DFT results

According to rev-vdW-DF2, CH3CH2C(O)CHCCHCHCH adsorbed on Ru(0001) has a shortest adsorbate-to-substrate C–Ru bond distance of 2.07 angstrom, a shortest adsorbate-to-substrate H–Ru bond distance of 2.00 angstrom, a shortest adsorbate-to-substrate O–Ru bond distance of 2.06 angstrom, a longest C–H bond in the adsorbed species of 1.15 angstrom, a max. C-C bond length (adsorbate) of 1.53 angstrom and an intramolecular C–O bond length of the adsorbed species of 1.30 angstrom.